Simulation summary

an N dangling bond (backed by two Si) with Se in place of the N near the interface of Si3N4 on the polar faces of GaN, 5.4 Å into the amorphous Si3N4 from interface 1, the Ga face, (0001), of GaN against Si3N4 | HISS (remark: one site in one model; not checked against measurements) | passivation reaction energy (negative if exothermic) exchanging atoms with trigonal Se and N2 molecules (Fermi level at mid-gap of GaN): 0.30 eV